Simulation summary

Task: estimate the DFT (PBEsol) result for ZrAuAl [P-6m2].
Answer: DOS near E$_F$ (about ±0.4 eV) 0.613 states/eV per atom and maximum phonon frequency at Γ (simulation cell) 335.8 cm⁻¹